First-principles data

r2SCAN, from the Fermi surface predicts that MoN (P63/mmc) has a mean plasma frequency of 6.87 eV.
r2SCAN, from the Fermi surface gives Hf2Ge (I4/mcm) a mean plasma frequency of 3.79 eV.
r2SCAN+rVV10, from the Fermi surface predicts that Sn3NaSe4 (Cmmm) has a mean plasma frequency of 2.85 eV.
r2SCAN, from the Fermi surface gives In4SrLi (Cmcm) a mean plasma frequency of 4.52 eV.
r2SCAN, from the Fermi surface predicts that rock-salt YAs (Fm-3m) has a mean plasma frequency of 1.72 eV.
r2SCAN, from the Fermi surface predicts that LaThPb6 (P4/mmm) has a mean plasma frequency of 5.75 eV.
r2SCAN, from the Fermi surface gives InZr3N (Cmcm) a mean plasma frequency of 3.55 eV.
r2SCAN, from the Fermi surface predicts that Ir2MgY2 (Immm) has a mean plasma frequency of 3.57 eV.
r2SCAN, from the Fermi surface gives Y3C2 (P-3m1) a mean plasma frequency of 2.16 eV.
r2SCAN, from the Fermi surface gives IrZrGe (Pnma) a mean plasma frequency of 2.94 eV.
r2SCAN, from the Fermi surface predicts that Ba2ScO4 (I4/mmm) has a mean plasma frequency of 1.41 eV.
r2SCAN+rVV10, from the Fermi surface predicts that HfTeSe (P3m1) has a mean plasma frequency of 0.30 eV.
r2SCAN+rVV10, from the Fermi surface gives NbS3-HP (P21/m) a mean plasma frequency of 1.92 eV.
r2SCAN+rVV10, from the Fermi surface predicts that Tl4Pb4Sn (I4/mmm) has a mean plasma frequency of 5.83 eV.
r2SCAN, from the Fermi surface gives ZrAuGa (P-6m2) a mean plasma frequency of 2.27 eV.
r2SCAN, from the Fermi surface predicts that Zn4Pt2Ca (P4_2/mnm) has a mean plasma frequency of 5.88 eV.